Simulation summary

| compound | space group | system | functional | remark | result |
|---|---|---|---|---|---|
| substitutional N on the O site in amorphous Ga-Zn-O (Ga:Zn = 5:1) | - | mean over 4 sites with 2 Ga + 1 Zn around the replaced O | HSE | a learned potential made the glass; not checked against measurements, and a related check on crystals missed; a single hole may be bound too weakly | effective correlation energy U 0.09 eV |
| amorphous Ga₂O₃ (a-Ga₂O₃) | - | Ga atom (bonded to 4 O; 3.60 Å from the defect) at an O vacancy (charge +2; the missing O was bonded to 3 Ga; nearest metals Ga at 1.9 Å, Ga at 2.2 Å, Ga at 2.9 Å, Ga at 3.0 Å and Ga at 3.2 Å) | r²SCAN | not checked against measurements; a learned potential made the glass; includes a lasting rearrangement of the glass; without the cell's charged background, about 0.2 eV higher per unit of positive charge; with the core hole its sign may differ | initial-state Ga 1s binding-energy shift (relative to its element's mean in the defect-free film) 0.20 eV; initial-state Ga 1s binding-energy shift (relative to the same atom without the defect) 0.07 eV |
| aqueous [Ir(CH3N5)(OH)(H2O)4]²⁺ | - | octahedral, singlet, ligand bound by 1 ring N, protonated at ring N; ligand, in any protonation state: 5-aminotetrazolate | ωB97M-V/SMD//B3LYP-D4 with no outer waters | - | Wiberg bond order from Ir to the ligand's ring N 0.52; Wiberg bond order from Ir to hydroxide 0.56; lowest Wiberg bond order from Ir to water 0.29; highest Wiberg bond order from Ir to water 0.38 |
| Cr on Mo's site beside an adatom of H in free-standing monolayer 2H-MoSe2 | - | - | r²SCAN+rVV10 with spin–orbit coupling | the same atoms are lower as another defect; such values missed their lab check | transition level above valence band (-1/-2) 2.07 eV; transition level below conduction band (-1/-2) -0.61 eV; transition level relative to the vacuum level (-1/-2) -3.41 eV |
| normal-density SiO₂ continuous random network generated by bond switching | - | one Cl2 molecule, at one cell's bottleneck, in a ring of 8 Si and 8 O atoms, centred 2.34 Å from the nearest atom of the undisturbed glass, closest contact Cl to O 2.75 Å | r²SCAN+rVV10 | not checked against measurements; the glass is a bond-switching model | barrier to permeation (highest point of the easiest path through the glass, relative to the free gas) 0.60 eV; barrier to diffusion (highest point of the easiest path through the glass, relative to the lowest site) 1.09 eV; zero-point correction to the barrier to permeation 0.04 eV |
| amorphous InZnO_x (In/Zn = 5/1) | - | Zn atom (bonded to 4 O; to 5 O without the defect; 3.29 Å from the defect) at interstitial H (charge -1; as H on metal; nearest metals In at 1.8 Å, Zn at 1.9 Å, In at 2.8 Å, Zn at 2.9 Å and In at 2.9 Å) | HSE06 on r²SCAN geometries | such values missed their lab check; a learned potential made the glass; usually not the lowest form at this charge | quadrupole coupling C_Q of ⁶⁷Zn -17.3 MHz |
| near-interface N_O in an a-HfO₂/a-InGaZn₄O₇ stack | - | 1.7 Å into the amorphous HfO2 from interface 2, at a site bonded to 3 Hf | HSE | one site in one model | net spin moment (charge state +4) 1 μB; length of the N atom's shortest bond, to O (charge state +4) 1.323 Å; intrinsic atomic orbital (IAO) charge of the N atom (charge state +4) 0.03 e; largest Hirshfeld spin of one atom, on N (charge state +4) 0.56 μB |
| wurtzite AlN doped with Si (6.25% of cation sites), charge-compensated by cation vacancies (2.08% of cation sites) | - | (0001) film at -3% biaxial strain, one quasi-random Al44Si3N48 cell, lowest unconstrained path found for polarization reversal in 48 formula units | r²SCAN+rVV10 | - | volume per cation site (at the transition state) 20.09 Å³; c/a ratio (at the transition state) 1.715; calculated band gap (at the transition state) 3.5 eV |
| interstitial H atom beneath the Mo(111) surface | - | the most weakly bound atom of an adsorbed layer of 15.5 H atoms/nm² (8 per cell), with the others left on the surface, most stable site up to 2.15 Å deep | r²SCAN+rVV10 on rescaled rev-vdW-DF2 geometries | the same calculation in rev-vdW-DF2 missed its lab check on pure metals | energy relative to H on the surface 0.78 eV |
| Pd2Al3 | P-3m1 | D513 structure, in shear on (10-11) along [-12-10], other stresses relaxed | r²SCAN | the indices depend on the axes' setting, which may be turned 180° about c from the usual one | distance between the Pd-Al neighbours that the load stretches most (at 17.5% shear strain) 2.787 Å; distance between the Pd-Al neighbours that the load stretches most (at 21% shear strain) 2.839 Å |
| thermal ALD of Cu on Cu(111) from [Cu(iPr-amd)]2, then chd | - | doses: 10 Pa for 2 s then 100 Pa for 10 s, with 5 s purges, chd: 1,3-cyclohexadiene, iPr-amd: N,N'-diisopropylacetamidinate | a mean-field microkinetic model on RPBE//rev-vdW-DF2 (worse than guessing on published processes) | this model missed its lab check; the precursor already loosens a ligand as it lands; the model has no sink for the precursor's carbon, so any that stays limits growth; no growth of Cu, with solid C favoured; that may be false, as this functional puts deposition too far uphill | net Cu growth per cycle (400 °C) 0.00 atoms/nm² |
| amorphous GaZnO_x (Ga/Zn = 1/1) | - | O atom (bonded to 2 Ga and 1 Zn; 3.13 Å from the defect) at interstitial H (charge -1; as H on metal; nearest metals Zn at 1.6 Å, Zn at 1.8 Å, Ga at 2.9 Å, Zn at 3.2 Å and Zn at 3.3 Å) | r²SCAN | such values missed their lab check; a learned potential made the glass; usually not the lowest form at this charge | quadrupole coupling C_Q of ¹⁷O 6.20 MHz; field-gradient asymmetry η 0.60 |